Formula, System, Method, Remark, Result
Fe(110) deposited on Fe2P-structured Pd2Si(0001), -, r2SCAN+rVV10, -, work of separation 3.50 J m⁻²; work of adhesion W_ad (at most 2γ_metal) 3.50 J m⁻²; contact angle θ 77 degrees; interface distance d_int 1.96 Å
L12 VRh3(100)/cubic AlAs(100) interface, -, r2SCAN+rVV10 with HSE06 band edges, this method failed a lab check: a barrier's change between two metals on one substrate, n-type Schottky barrier 1.46 eV; p-type Schottky barrier 0.51 eV
crystalline Zr3NbC4 in contact with HfO2, -, r²SCAN, a learned potential made the glass, separated-electrode WF 3.352 eV; unrelaxed work of adhesion 1.717 J m⁻²
film of marcasite-type NiSb2(101) on cubic RbF(100), -, r2SCAN+rVV10, this method failed a lab check: work of separation, work of separation 0.21 J m⁻²
film of tetragonal TiH2(101) on HfO2(001) [Pbca], -, r2SCAN+rVV10, -, minimum interfacial distance 1.96 Å; interface dipole -0.08 eV
Au(111) deposited on β-NaFeO2-structured MgSiN2(100), -, r2SCAN+rVV10 with HSE06 band edges, -, n-type Schottky barrier 3.75 eV
film of hexagonal InN(11-20) on cubic CdS(110), -, r2SCAN+rVV10, -, work of separation 0.85 J m⁻²; minimum interfacial distance 2.21 Å; interface dipole -0.53 eV
substitutional O on the As site at the Pd(001)/GaAs(001) interface, 1.56×10¹⁴ per cm², r²SCAN, an idealized interface; this method failed its lab check on Si and Ge, electron SBH 0.33 eV; p-type SBH 0.63 eV
trigonal SrMg2As2(10-11) with a rhombohedral GaF3(11-20) overlayer, -, r2SCAN+rVV10 with HSE06 band edges, -, valence-band offset (GaF3 minus SrMg2As2) -6.89 eV; conduction-band offset (GaF3 minus SrMg2As2) -0.99 eV
film of tetragonal TiAl(110) on orthorhombic CaZrO3(010), -, r2SCAN+rVV10, this method failed a lab check: work of separation, work of separation 1.87 J m⁻²
film of hexagonal LaCu2(0001) on orthorhombic Sb2S3(100), -, r2SCAN+rVV10, this method failed a lab check: work of separation, work of separation 2.69 J m⁻²
N_Si substitutional impurity at the PtSi(001)∥Si(001) interface, 0.84×10¹⁴ per cm², r²SCAN, another sort of site lies lower; the Fermi level reaches a band edge; an idealized interface; this method failed its lab check, Schottky barrier height change for electrons relative to the clean interface 0.04 eV
film of fcc Ag(100) on tetragonal Pb2ZrTiO6(110) [perovskite (100)], -, r2SCAN+rVV10, -, minimum interfacial distance 2.42 Å; interface dipole 1.19 eV
Rh(001) deposited on lithiophosphate-structured Li3PO4(010), -, r2SCAN+rVV10, -, interface distance d_int 2.31 Å
film of cubic VH2(111) on perovskite YScO3(100), -, r2SCAN+rVV10, -, minimum interfacial distance 2.01 Å; interface dipole 1.18 eV
"C49-TiSi2/Si(001) stack, with interfacial Te", -, r²SCAN, -, interfacial energy σ 1.41 J m⁻²